* interstitial H near the interface of Si3N4 on the polar faces of Al0.25Ga0.75N, 2.0 Å into the Al0.25Ga0.75N from interface 2, the N face, (000-1), of Al0.25Ga0.75N against Si3N4, bonded to 1 N at charge +1, bonded to 3 Al at charge -1: TASK (remark: one site in one model; the same calculation in HSE06 missed its lab check) +1/-1 CTL relative to the Al0.25Ga0.75N VBM 2.72 eV